## AlMe2Cl adsorbed on GaN(10-10), with one NH2 on each top Ga and one H on each top N, adsorbed without dissociation, 1.01/nm²
HSE06-D3//r2SCAN+rVV10 results
remark: not checked against measurements
adsorption energy (against half a free [AlMe2Cl]2 molecule): -1.37 eV